ZrO$_2$:Te (Pca2₁, Te on 3.12% of cation sites), stress-free, one quasi-random Zr31TeO64 cell by r2SCAN+rVV10 -> Q$_{Bader}$(Te), mean 2.48 e, Q$_{Bader}$(Zr), mean 2.69 e, Q$_{Bader}$(O), mean -1.34 e